First-principles data

| crystal | system | method | remark | result |
|---|---|---|---|---|
| gallium nitride (GaN) | film with its surfaces parallel to the (110) planes, about 10 Å thick | HSE06@PBE | - | calculated band-gap energy 2.8 eV |
| indium phosphide (InP) | Cd_In defect, 1 in 16 | PBEsol+D3(BJ) | doubtful: it includes the strain energy of another functional's geometry | substitutional energy 1.0 eV |